First-principles data

| crystal | symmetry | theory | result |
|---|---|---|---|
| AlB2-type vanadium diboride | P6/mmm | HSE12s | lowest zone-center optical phonon frequency (negative if imaginary) 490.3 cm^-1 |
| SrN6 | Fddd | DFT-PBEsol | lowest zone-center optical phonon frequency (negative if imaginary) 57.59 cm^-1; one-third of the trace of the high-frequency dielectric tensor 3.035; directionally averaged long-wavelength refractive index 1.742 |